Computed values

| crystal | space group | functional | ρ [g/cm3] | energy above the convex hull of competing phases [meV per atom] | cohesive energy [eV/atom] |
|---|---|---|---|---|---|
| cubic Tl3ZnCl5 | Fm-3m, #225 | r²SCAN+rVV10 | 4.75 | 78 | 2.94 |